DFT results

DFT (r2SCAN) gives Zn3BeTe4 (space group I-42m) a V/N of 27.0 Å3/atom. DFT (r2SCAN) gives Li at an interstitial site in antiperovskite InSc3N (space group Pm-3m, no. 221) an E_b of one added Li atom of -3.22 eV, a single-Li insertion potential of -3.22 V, a lattice volume expansion due to a single lithium interstitial of 11.3 Å3 and a change in total magnetic moment of the cell on adding one Li atom of 0.00 μ_B. a hydrogen-like model (on r2SCAN's band mass) predicts that H at an interstitial site in CdCuAgGeSe4 (space group I-4, no. 82) (remark: a hydrogen-like estimate) has a donor ionization energy ΔE_D from the conduction band edge of 0.01 eV and a deepest defect level measured from the nearest band edge of 0.01 eV. r2SCAN+U gives CaV3O8 (calcium vanadium oxide) (space group P21/m, no. 11) a maximum local magnetic moment of 0.64 μ_B, a magnetization of 0.00 T and an energetic preference for ferromagnetism over the lowest-lying alternative ordering of -20 meV per magnetic atom. r2SCAN+U predicts that Li7Mn16O32 (lithium manganese oxide) (space group P1, no. 1) has a volumetric mass density of 4.26 g/cc and a formation energy ΔE_cp relative to the most competing phases of 21 meV per atom. DFT (r2SCAN) gives YIn7N8 (space group Cm) a V/N of 15.9 Å3/atom. DFT (r2SCAN) gives CaTa2C3 (calcium tantalum carbide) (space group P-3m1, no. 164) an elongation of the crystal's equilibrium form of 1.07, a Wulff shape flatness of 1, a surface area fraction of the dominant form on the equilibrium crystal shape of 92 %, a weighted surface energy γ̄ (Wulff shape) of 1.33 J m⁻², an energy of formation for a particle 5 nanometres in size of -0.274 eV per atom and a particle sphericity from the Wulff construction of 0.82. HSEsol gives Tl3HgBr5 (thallium mercury bromide) (space group I4/mcm, no. 140) a magnetic moment per atom of 0.00 Bohr magnetons per atom. DFT (r2SCAN) predicts that LaSbSe (space group Pnma) has a V/N of 28.4 Å3/atom. DFT (r2SCAN) gives the (100) surface of GdPd2Ga intermetallic (space group Pnma, no. 62) a work function of 2.84 eV. DFT (r2SCAN) predicts that the (10-10) surface of Ir2Al3 intermetallic (space group P-3m1, no. 164) has a surface formation energy of 1.76 J m⁻². G0W0 with spin-orbit coupling predicts that Sr3Ga2P4 (strontium gallium phosphide) (space group C2/c, no. 15) has a calculated bandgap energy of 2.04 eV. DD-RSH-CAM gives CNSF5 (space group Pnma) a calculated bandgap energy of 11.46 eV. DFT (r2SCAN) predicts that the (100) surface of YB6 (yttrium boride) (space group Pm-3m, no. 221) has a work function of 4.51 eV. Experiment gives YB6 (Pm-3m) a work function of 2.22 eV (extrapolated to 0 K; increases linearly with temperature, thermionic emission). DFT-PBEsol predicts that the (10-10) surface of NbS (niobium sulfide) (space group P-6m2, no. 187) has a surface formation energy of 1.37 J m⁻². r2SCAN+rVV10 gives the (011) surface of SrAuGa intermetallic (space group Imm2, no. 44) a surface formation energy of 0.78 J m⁻². DFT (r2SCAN) gives the (010) surface of MoIr5 intermetallic (space group Cmmm, no. 65) a surface formation energy of 2.84 J m⁻². the study of adsorption in BEEF-vdW (on RPBE's structures) gives the (001) surface of Fe5Co6Ge (iron cobalt germanide) (space group Immm, no. 71) a BEEF-vdW ensemble spread of the O* binding energy of 0.23 eV. DFT (r2SCAN) gives ZrNi3Si2 (space group C2/m) a shear elastic modulus of 89 GPa and a modulus of elasticity of 231 GPa. r2SCAN+rVV10 predicts that Pb4SeCl6 (space group Cm, no. 8) has an E_f of -1.29 eV per atom. DFT (r2SCAN) gives the (001) surface of ZrTa2Al4 (space group I4/mmm) a surface formation energy of 2.30 J m⁻². DFT (r2SCAN) predicts that YIn2 (space group I41/amd) has an E_f of -0.56 eV per atom. DFT (r2SCAN) gives the (0001) surface of K2HfB2O6 (space group R-3m, no. 166) a surface formation energy of 0.24 J m⁻². band alignment (HSE06, as a correction to r2SCAN+rVV10) predicts that the (110) surface of Hg3BeTe4 (space group P-43m) (against: water) has an energy difference E_C − E(H⁺/H₂) at pH 7 (HSE06, vacuum scale) of -0.22 eV, a depth of the valence band edge below the water oxidation level at pH 7 with the HSE06 hybrid functional of 0.08 eV and a lower of the HSE06 driving forces for hydrogen and oxygen evolution at pH 7 of -0.22 eV.